According to r²SCAN, GaZn2Pt9 [P4/mmm] has a real part of the dielectric function at 633 nm of 5.3 and an ε2 at 633 nm of 29.

At the r²SCAN level, La7Li8Ge10 [Cmmm] shows a real part of the dielectric function at 633 nm of 11 and an ε2 at 633 nm of 16.

At the r²SCAN level, Ni5YP3 [Cmcm] shows a real part of the dielectric function at 633 nm of 1.5 and an ε2 at 633 nm of 19.

At the r²SCAN level, Pt2PdNi [P4/mmm] shows a real part of the dielectric function at 633 nm of -19 and an ε2 at 633 nm of 21.

At the r²SCAN level, Ti6ZnN4 [Cmcm] shows a real part of the dielectric function at 633 nm of -2.5 and an ε2 at 633 nm of 21.

At the r²SCAN level, Au2PdCa8 [C2/m] shows a real part of the dielectric function at 633 nm of -9.5 and an ε2 at 633 nm of 7.5.

According to r²SCAN, GaZn3 [P2_1/m] has a real part of the dielectric function at 633 nm of -19 and an ε2 at 633 nm of 40.

According to r²SCAN, Ga2La3Ge3 [Cmcm] has a real part of the dielectric function at 633 nm of 6.5 and an ε2 at 633 nm of 20.